crystal  system  method  remark  excess energy of Pt on a substitutional site over the most favorable Pt configuration there [eV]  energy of the Pt_Cu–v_Cu pair above the most favourable Pt configuration there [eV]
diffusion of Pt along the coincidence interface between Cu(111) and N-terminated TiN(111)  4:3 heterointerface supercell, azimuthal angle 30°, misfit strain of -2.4% and -2.4% accommodated in TiN  PBEsol  the same calculation in r2SCAN missed its lab check; an idealized interface  0.00  0.42